{"formula": "trigonal MgBe2P2", "sg": "P-3m1", "xc": "r2SCAN+rVV10", "modulus of elasticity in shear [GPa]": 65, "Young's modulus [GPa]": 159}
{"formula": "rhombohedral CsPt2Se3", "sg": "R-3m", "xc": "r2SCAN+rVV10", "Eb (hydrogenic donor) [meV]": 69.9, "donor Bohr radius [Å]": 10.8, "static permittivity εs in the screened Coulomb potential of a point charge": 9.8}
{"formula": "monoclinic Pd5B2(310) slab", "sg": "C2/c", "xc": "r2SCAN", "surface energy per unit area [J/m²]": 1.62}
{"formula": "TaPd", "sg": "P4/nmm", "case": "interstitial He", "xc": "r2SCAN", "binding energy Eb of one inserted He atom [eV]": -4.27, "V(host + one He atom) − V(host) [Å^3]": 8.9}
{"formula": "trigonal Mg2ZnO3", "sg": "P-3m1", "xc": "a fit to the RPA's screening (on r2SCAN's bands)", "screening wave vector [Å⁻¹]": 1.47}
{"formula": "GaAlN2", "sg": "Pmc21", "xc": "G0W0@r2SCAN", "calculated QP gap at the G0W0 level [eV]": 4.86}
{"formula": "monoclinic Ni5Sn", "sg": "C2/m", "xc": "r2SCAN", "remark": "the magnetic order is undecided", "site magnetic moment (max.) [μB]": 0.50, "saturation magnetisation μ_0M_s [T]": 0.28, "absolute value of the spin polarization at EF [%]": 61, "energy by which FM order is favored over the best competing order [meV per magnetic atom]": 3}
{"formula": "orthorhombic AlAsTe", "sg": "Pnma", "xc": "HSE06", "calculated energy band gap [eV]": 1.12}
{"formula": "cubic Ni6Zn2B", "sg": "Fm-3m", "xc": "PBEsol", "compression modulus [GPa]": 201}
{"formula": "hexagonal GdMgPt(20-21) slab", "sg": "P-62m", "xc": "r2SCAN", "surface energy per unit area [J/m²]": 1.16}
{"formula": "monoclinic Tl5BiTe4", "sg": "C2/m", "xc": "r2SCAN", "compression modulus [GPa]": 23}
{"formula": "Sr3Pt2", "sg": "R-3", "case": "(10-10) surface", "xc": "r2SCAN+rVV10", "surface energy per unit area [J/m²]": 0.78}
{"formula": "monoclinic Be2Sn2AsP3", "sg": "C2", "case": "Ni substitutional on Sn (NiSn)", "xc": "r2SCAN, against HSE06's band edges", "acceptor charge transition level referenced to the VBM [eV]": 0.26, "distance of the deepest charge transition level from the closer band edge [eV]": 0.53, "defect emission peak energy [eV]": 0.81, "classical carrier capture barrier ΔEb [eV]": 1.21}
{"formula": "rhombohedral V3Fe4Ga", "sg": "R-3m", "xc": "r2SCAN", "magnetization M [μB/atom]": 0.61}
{"formula": "tetragonal Ga2SbAs", "sg": "I-42d", "xc": "r2SCAN+rVV10", "Eb (hydrogenic donor) [meV]": 2.4, "donor Bohr radius [Å]": 197.0, "static permittivity εs in the screened Coulomb potential of a point charge": 15.1}
{"formula": "cubic Li2ZnGe(110) slab", "sg": "F-43m", "xc": "r2SCAN+rVV10", "surface energy per unit area [J/m²]": 0.85}
{"formula": "rhombohedral In2HfI6", "sg": "R-3", "xc": "r2SCAN+rVV10", "ΔHf [eV/atom]": -0.81}
{"formula": "Zr2Ga3", "sg": "Fdd2", "xc": "r2SCAN", "modulus of elasticity in shear [GPa]": 75, "Young's modulus [GPa]": 187}
{"formula": "orthorhombic CsNaTiO3", "sg": "Cmcm", "xc": "derived from HSE06, and from the study of doping limits (r2SCAN, against HSE06's band edges)", "width of the Fermi-level window between the doping limits [eV]": 4.11}
{"formula": "1T-TaTe2", "sg": "P-3m1", "xc": "r2SCAN+D4", "remark": "with spin-orbit coupling", "ΔE vs. competing phases [meV atom⁻¹]": 41}
{"formula": "Ag2HgGeSe2S2", "sg": "Pc", "case": "(010) surface", "xc": "r2SCAN", "IP [eV]": 5.86}
{"formula": "tetragonal MgNi2O4", "sg": "I4_1/amd", "xc": "r2SCAN+U", "modulus of elasticity in shear [GPa]": 64, "Young's modulus [GPa]": 171}
{"formula": "orthorhombic Hf3Sn", "sg": "Cmcm", "xc": "r2SCAN+rVV10", "compression modulus [GPa]": 124}
{"formula": "orthorhombic Lu2Pt(010) slab", "sg": "Pnma", "xc": "r2SCAN", "workfunction [eV]": 3.34}
{"formula": "wurtsalt ZnZrN2", "sg": "P3m1", "xc": "QSGW", "lowest direct quasiparticle bandgap at the QSGW level [eV]": 4.41}
{"formula": "CaWO4", "sg": "I41/a", "case": "(101) surface", "xc": "r2SCAN", "surface energy per unit area [J/m²]": 0.70}
{"formula": "Ge3Te2S", "sg": "P-3m1", "xc": "HSE06", "calculated smallest direct gap [eV]": 0.38, "calculated band gap including spin-orbit coupling [eV]": 0.23}
{"formula": "cubic HfNi4Au(100) slab", "sg": "F-43m", "case": "no spin", "xc": "r2SCAN", "surface energy per unit area [J/m²]": 2.43}
{"formula": "Gd7Ni2Te2", "sg": "Imm2", "xc": "r2SCAN+rVV10", "modulus of elasticity in shear [GPa]": 28, "Young's modulus [GPa]": 74}
{"formula": "orthorhombic Sc4CuGa3", "sg": "Amm2", "xc": "r2SCAN", "mean atomic volume [Å3/atom]": 19.0}
{"formula": "MgMn2(PO4)2", "sg": "P-1", "xc": "r2SCAN+U", "magnetization M [μB/atom]": 0.00}
{"formula": "orthorhombic MoMn2B4", "sg": "Immm", "xc": "r2SCAN", "magnetization M [μB/atom]": 0.61}